O vacancy near the interface of amorphous SiO₂ on single-layer MoS₂, 2.5 Å into the amorphous SiO2 from interface 1, total charge 0, reaction: Si-Si + HCl → Si-Cl + H-Si by r²SCAN+rVV10 (remark: one path at one site in one model; only H's modes are counted; not checked against measurements) -> zero-point correction to the forward barrier (with hydrogen) -0.081 eV, zero-point correction to the forward barrier (with deuterium) -0.058 eV, zero-point correction to the reverse barrier (with hydrogen) -0.102 eV, zero-point correction to the reverse barrier (with deuterium) -0.072 eV, zero-point correction to the reaction energy (with hydrogen) 0.021 eV, zero-point correction to the reaction energy (with deuterium) 0.015 eV
a regular O atom near the interface of amorphous Al2O3 on SnO(001), 3.8 Å into the amorphous Al2O3 from interface 1, total charge +1, reaction: O-H → H on another O, sought towards the channel's middle by r²SCAN+rVV10 (remark: one path at one site in one model; only H's modes are counted; not checked against measurements) -> zero-point correction to the forward barrier (with hydrogen) -0.119 eV, zero-point correction to the forward barrier (with deuterium) -0.084 eV, zero-point correction to the reverse barrier (with hydrogen) -0.099 eV, zero-point correction to the reverse barrier (with deuterium) -0.070 eV, zero-point correction to the reaction energy (with hydrogen) -0.020 eV, zero-point correction to the reaction energy (with deuterium) -0.014 eV